LAK on r2SCAN geometries run on amorphous In-Ga-Zn oxide (In:Ga:Zn = 1:3:6), Zn atom (bonded to 4 O; 3.57 Å from the defect) at an O vacancy holding two H (charge 0; as two H on metals; the missing O was bonded to 1 Ga and 3 Zn; nearest metals Ga at 1.9 Å, Zn at 2.0 Å, Zn at 2.0 Å, Zn at 2.3 Å and Ga at 3.4 Å) (remark: such values missed their lab check; a learned potential made the glass) finished: quadrupole coupling C_Q of ⁶⁷Zn = -17.0 MHz